DFT results

When TiSiC<sub>2</sub> (P3m1) is calculated with PET-MAD-S 1.6 (machine-learned potential), the lowest optical phonon at the zone centre (negative if imaginary) is 236.2 cm⁻¹.
When CoNiB<sub>2</sub> (C2/m) is calculated with MACE-MPA-0 (machine-learned potential), the lowest optical phonon at the zone centre (negative if imaginary) is 163.1 cm⁻¹.
When NbAl12 (Im-3) is calculated with PET-OMAD-S (machine-learned potential), the lowest optical phonon at the zone centre (negative if imaginary) is 122.2 cm⁻¹.
We ran PET-OMat-S (machine-learned potential) on Ti<sub>2</sub>SiGe (C2/m) and found that its lowest optical phonon at the zone centre (negative if imaginary) is 102.2 cm⁻¹.
We ran PBE on Ti<sub>2</sub>Mo<sub>2</sub>CN (I-4m2) and found that its lowest optical phonon at the zone centre (negative if imaginary) is 124.3 cm⁻¹.
When NiCuAl<sub>3</sub> (P-3m1) is calculated with SevenNet-l3i5 (machine-learned potential), the lowest optical phonon at the zone centre (negative if imaginary) is 75.36 cm⁻¹.
When ScSbSeTe<sub>2</sub> (R3m) is calculated with PET-OMAD-S+D3(BJ) (machine-learned potential), the lowest optical phonon at the zone centre (negative if imaginary) is 58.94 cm⁻¹.
When PtCu<sub>4</sub> (R-3m) is calculated with MEAM (force field), the lowest optical phonon at the zone centre (negative if imaginary) is 51.77 cm⁻¹.
We ran PET-MAD-S 1.6+D3(BJ) (machine-learned potential) on Ga<sub>2</sub>TeSe (P6<sub>3</sub>mc) and found that its lowest optical phonon at the zone centre (negative if imaginary) is 12.62 cm⁻¹.
We ran MACE-MPA-0 (machine-learned potential) on FeCoNi (Imm2) and found that its lowest optical phonon at the zone centre (negative if imaginary) is 145.0 cm⁻¹.
We ran PBEsol on In<sub>4</sub>AlSb<sub>5</sub> (R3m) and found that its lowest optical phonon at the zone centre (negative if imaginary) is 24.52 cm⁻¹.
When NaY<sub>2</sub>ScS<sub>4</sub> (C2/m) is calculated with PET-OMat-S (machine-learned potential), the lowest optical phonon at the zone centre (negative if imaginary) is 114.9 cm⁻¹.
We ran PET-OMat-S (machine-learned potential) on Li<sub>3</sub>InGa (R3m) and found that its lowest optical phonon at the zone centre (negative if imaginary) is 115.2 cm⁻¹.
We ran PBEsol on Ru<sub>2</sub>PtNi (P3m1) and found that its lowest optical phonon at the zone centre (negative if imaginary) is 75.71 cm⁻¹.
When Ti<sub>4</sub>CS (I-4m2) is calculated with PET-OMat-S (machine-learned potential), the lowest optical phonon at the zone centre (negative if imaginary) is 121.4 cm⁻¹.
We ran PBEsol on ScInN2 (C2/m) and found that its lowest optical phonon at the zone centre (negative if imaginary) is 112.6 cm⁻¹ and its mean electronic relative permittivity is 9.221.